## L21 GaNi$_2$Zr (111) surface, terminated by half a plane of Ga over Ni
DFT-r2SCAN results
outward relaxation of surface Ga atoms relative to the slab center: -0.24 Å

## Hf3Al3C5 [P63/mmc], (10-10) surface, ending in Al2C (out of Hf2Al2C3) over AlC2 (out of Hf2Al2C4), 2 Hf (out of Hf2Al2C3), Al2C3 (out of Hf2Al2C3), Hf2AlC2 (out of Hf2Al2C4), Hf2C2 (out of Hf2Al2C3) and Hf2Al2C3
DFT-r2SCAN results
outward relaxation of surface Al atoms relative to the slab center: -0.16 Å
outward relaxation of surface C atoms relative to the slab center: 0.05 Å

## Cu$_2$Mn$_3$NiO$_8$ (0001) surface [R$\bar{3}$m], terminated by half a plane of Ni over Cu
DFT-r2SCAN results
outward relaxation of surface Ni atoms relative to the slab center: -0.16 Å

## Pd$_2$V (011) surface [Immm], terminated by Pd over V
DFT-r2SCAN results
outward relaxation of surface Pd atoms relative to the slab center: 0.00 Å

## Cu$_2$O$_{14}$Sr$_9$Zn$_4$ (20$\bar{1}$) surface [C2/m], terminated by O over O and Sr
DFT-r2SCAN results
outward relaxation of surface O atoms relative to the slab center: -0.41 Å

## CO$_5$Ti$_4$ (001) surface [C2/m], terminated by half a plane of O over O and Ti
r2SCAN+U results
outward relaxation of surface O atoms relative to the slab center: -0.22 Å

## NiP (nickel monophosphide) [Cmc2$_1$], (110) slab, terminated by Ni over P
DFT-r2SCAN results
outward relaxation of surface Ni atoms relative to the slab center: -0.68 Å

## Pr2O2Se [P-3m1], (0001) surface, ending in O over Pr
DFT-r2SCAN results
outward relaxation of surface O atoms relative to the slab center: -0.04 Å

## TbPtAl [Pnma], (100) surface, ending in Tb over Al
DFT-r2SCAN results
outward relaxation of surface Tb atoms relative to the slab center: -0.20 Å

## 1T-SiTe2 [P-3m1], (01-13) surface, ending in Te over Si
r2SCAN+rVV10 results
outward relaxation of surface Te atoms relative to the slab center: 0.04 Å

## Cr$_7$O$_{24}$P$_6$ (010) surface [P$\bar{1}$], terminated by O (out of CrO$_3$) over CrO$_2$ (out of CrO$_3$) and P
r2SCAN+U results
outward relaxation of surface O atoms relative to the slab center: -0.12 Å

## Se$_9$V$_2$ (11$\bar{1}$) surface [C2/c], terminated by Se over Se and Se
r2SCAN+rVV10 results
outward relaxation of surface Se atoms relative to the slab center: 0.01 Å

## Bi$_2$Cl$_7$Tl (10$\bar{1}$) surface [P$\bar{1}$], terminated by Cl over Cl and 3 Cl
r2SCAN+rVV10 results
outward relaxation of surface Cl atoms relative to the slab center: -0.01 Å

## cavoite (CaO$_7$V$_3$), (110) slab, terminated by O over V
r2SCAN+U results
outward relaxation of surface O atoms relative to the slab center: -0.05 Å

## Pd$_2$Ta$_3$ (101) surface [I4/mmm], terminated by half a plane of Ta over Pd, Ta and Ta
DFT-r2SCAN results
outward relaxation of surface Ta atoms relative to the slab center: -0.21 Å

## 3R-silver ferrite (01$\bar{1}$2) surface, terminated by O over AgFe
r2SCAN+U results
outward relaxation of surface O atoms relative to the slab center: -0.10 Å